Computed values

Compound; Symmetry; System; Theory; Remark; Result
NiPd3Si8; Pm-3m; -; GGA-PBEsol; doubtful; "DOS near E_F (about ±0.4 eV) 0.323 states/eV per atom; formation energy referenced to the Fm-3m phases of NiSi2 and PdSi2 8.642 meV atom⁻¹"
CuSe; C2/m; -; vdW-DF3-opt2; -; DOS near E_F (about ±0.4 eV) 0.411 states/eV per atom
InTaSe4; P2/c; +2% uniaxial strain along [100], other dimensions held; MS2; -; DOS near E_F (about ±0.4 eV) 0.153 states/eV per atom
RuMgO4; Pnc2; biaxially strained by +1.6% in the (001) plane; r2SCAN-L; -; "DOS near E_F (about ±0.4 eV) 0.665 states/eV per atom; energy difference ΔE with respect to the unstrained lattice 3.638 meV atom⁻¹; avg. in-plane stress (+ = tension) 3.670 GPa"
Mg2BaGe2; Fmmm; -; PBEsol+D3; -; DOS near E_F (about ±0.4 eV) 0.363 states/eV per atom
SnHf2STeSe4; P1; -; rev-vdW-DF2; -; DOS near E_F (about ±0.4 eV) 0.348 states/eV per atom
SnInAg; Pmc2_1; -; rev-vdW-DF2; -; DOS near E_F (about ±0.4 eV) 0.404 states/eV per atom
Pd2LaCaAs2; C2/m; -; r²SCAN; -; "DOS near E_F (about ±0.4 eV) 0.320 states/eV per atom; maximum zone-centre phonon frequency ω_max of the modelled cell 229.8 cm-1"